At the DFT-LDA level, Hf$_{2}$TiN in Immm shows a formation energy of -1.16 eV atom⁻¹. According to DFT (PBEsol), Cd2PbSiPAs3 in P1 has a bulk modulus B of 59 GPa. According to DFT (r2SCAN), Al5AsSb4 in R3m (remark: without LO-TO splitting) has a highest optical phonon frequency at Γ of 359 cm⁻¹. At the TASK level, BaLuO$_{6}$I in P312 (remark: doubtful) shows an orientationally averaged effective hole mass (harmonic average) of 6.834 m_e. At the PBEsol+DMFT level, manganese hexafluorozirconate (MnZrF$_{6}$) in Fm$\bar{3}$m (on the lattice of MnTiF6) shows a maximum dynamically screened moment of a d shell in the paramagnetic state of 4.883 μB and a largest instantaneous d-shell magnetic moment of 4.894 μB. At the hybrid DFT (HSE06) level, RbK2H2F in I4/mmm (+0.75% biaxial strain in the (001) plane) shows a calculated energy band gap of 4.85 eV. At the SevenNet-0 (machine-learned potential) level, WFe$_{5}$ in P$\bar{6}$2m shows a second-order elastic constant C$_{44}$ of 40.22 GPa, a Hill-averaged Poisson ratio of 0.381, a polycrystalline longitudinal elastic wave velocity v$_{l}$ of 4.645 km/s, a polycrystalline transverse sound velocity of 2.039 km/s and a Debye temperature derived from elastic moduli of 300.8 K. According to PET-OMAD-S (machine-learned potential), Sr$_{2}$LuWO$_{6}$ in C2/m (+2.25% shear strain between [100] and [010]) (remark: without LO-TO splitting) has a highest optical phonon frequency at Γ of 759 cm⁻¹.